{"formula": "FePtO₃", "sg": "R3̄, rhombohedral", "xc": "r2SCAN+U", "remark": "the magnetic order is undecided", "magnetic moment [μB per atom]": 0.80}
{"formula": "CH3NH3Na2InSi(BF4)2F6", "sg": "P1", "xc": "r²SCAN", "magnetic moment [μB per atom]": 0.00}
{"formula": "TiSnO₄", "sg": "Pca2₁, orthorhombic", "xc": "r²SCAN", "magnetic moment [μB per atom]": 0.00}
{"formula": "wurtzite LiF", "xc": "r²SCAN", "magnetic moment [μB per atom]": 0.00}